According to HSE03, tungsten dinitride [R-3m] has a density of states within about 0.2 eV of the Fermi energy of 0.257 states/eV per atom, an average Fermi velocity of 5.645 10⁵ m/s, a modulus of rigidity (Hill average) of 68.56 GPa, a Young's modulus E in the Hill approximation of 193.2 GPa, a C11 of 446.0 GPa and a C12 of 304.0 GPa.